DFT results

Sc3NiRh [P21/m]; DFT (r2SCAN) (remark: metallic, and in good metals electrons carry most of the heat); bulk over shear modulus 5.42; longitudinal sound speed 4.71 km/s; transverse sound speed 1.81 km/s; mean sound speed 2.05 km/s; Debye temperature 231 K; minimum lattice thermal conductivity 0.66 W/(m K)
BaPbBr4 [P4/mmm]; r2SCAN+rVV10; energy of formation -1.76 eV per atom
Hf2MnZn [P4/mmm]; DFT (r2SCAN); unscreened plasma energy of free electrons 3.66 eV; least unscreened plasma energy over polarisations 3.30 eV; lowest plasmon 15.77 eV; sunlight absorbed by an opaque piece 50 %; daylight through a 10 nm film 21 %; width of hyperbolic range 0.00 eV
SrAg2Al [R-3m]; DFT (r2SCAN); absorption of a small sphere in water (400 to 700 nm) 46 μm²/μm³; absorption of a small sphere in water (700 to 1350 nm) 3.9 μm²/μm³
Ruddlesden-Popper La2CoO4 [I4/mmm]; r2SCAN+U; electron density of states mass 0.59 m_e; effective density of conduction states at 300 K 1.1e+19 per cm³; distance to the next conduction band of its spin 1.18 eV; hole mass 0.99 m_e; hole density of states mass 3.0 m_e; effective density of valence states at 300 K 1.3e+20 per cm³
Sc12In3Sn [P4/mmm]; DFT (r2SCAN); plasma frequency 2.38 eV; rms Fermi velocity 2.63 ×10⁵ m/s; resistivity times mean free path 26.0 ×10⁻¹⁶ Ω m²; lowest plasma frequency 2.14 eV; highest plasma frequency 2.49 eV; resistivity times mean free path along best axis 23.7 ×10⁻¹⁶ Ω m²
VRuRhZn [F-43m]; DFT (r2SCAN); elastic constant (C11) 373 GPa; elastic constant (C12) 180 GPa; elastic constant (C44) 118 GPa
Cr2USe6 [C2/m]; r2SCAN+rVV10; net moment 0.68 μB per atom
La3ScSe4 [Cmmm]; r2SCAN+rVV10; band centre from the Fermi level (filled shells, Se 4p) -4.58 eV
Y2CoOs3 [R-3m]; DFT (r2SCAN); net moment 0.19 μB per atom
Zr4V2In3C3 [C2/c]; DFT (r2SCAN); plasma frequency 1.95 eV; rms Fermi velocity 2.36 ×10⁵ m/s; resistivity times mean free path 33.9 ×10⁻¹⁶ Ω m²; lowest plasma frequency 1.60 eV; highest plasma frequency 2.18 eV; resistivity times mean free path along best axis 27.7 ×10⁻¹⁶ Ω m²
Cu2NiF6 [C2/m]; r2SCAN+U; effective density of valence states at 300 K 9.4e+19 per cm³; distance to the next valence band of its spin 0.25 eV; distance to the valence top of the other spin 0.96 eV
Nb6O [C2/m]; DFT (r2SCAN); states at the Fermi level 0.62 per eV per atom
Ca2LaMg [P4mm]; DFT (r2SCAN); resistivity times mean free path along worst axis 66.7 ×10⁻¹⁶ Ω m²; spin polarisation of current -29 %
Ni13Al4Sb2Si2O28 [C2/m]; r2SCAN+U; hole mass (along a) 3.4 m_e
Gd2SiO5 [P21/c]; hybrid DFT (HSE06); calculated least direct gap 6.60 eV [measured: band gap = 5.95 eV (monoclinic, single crystal)]
Mg3Au4In [P4/mmm]; DFT (r2SCAN); plasma frequency 7.69 eV; rms Fermi velocity 12.9 ×10⁵ m/s; resistivity times mean free path 11.0 ×10⁻¹⁶ Ω m²; lowest plasma frequency 7.64 eV; highest plasma frequency 7.72 eV; resistivity times mean free path along best axis 10.9 ×10⁻¹⁶ Ω m²
Ni6PtB3 [P21/m]; DFT (r2SCAN); interband ε2 (0.5 eV) 84; interband ε2 (0.75 eV) 61; interband ε2 (1 eV) 43; interband ε2 (1.25 eV) 33; interband ε2 (1.5 eV) 28; interband ε2 (2 eV) 20
Rb2H2Te [C2/c]; r2SCAN+rVV10; volume 30.2 Å³ per atom
Zr4CSe5 [C2/m]; DFT (r2SCAN); field gradient Vzz (C) -0.73 ×10²¹ V/m²; field gradient's asymmetry (C) 0.19
SrB2Se4 [R-3]; r2SCAN+rVV10; mean Bader basin volume (Sr) 21.4 Å³; mean Bader basin volume (B) 7.9 Å³; mean Bader basin volume (Se) 34.7 Å³
B2 VRu [Pm-3m]; DFT (r2SCAN); magnetisation 0.35 T; spin polarisation at Fermi level 70 %
Ca2MgRuO6 [C2/m]; DFT (r2SCAN); mean Bader basin volume (Ca) 11.7 Å³; mean Bader basin volume (Mg) 4.3 Å³; mean Bader basin volume (Ru) 9.0 Å³; mean Bader basin volume (O) 12.8 Å³
Hf4RhIr3 [I4/mmm]; DFT (r2SCAN); nearest neighbours (Hf–Ir) 2.71 Å; nearest neighbours (Hf–Rh) 2.83 Å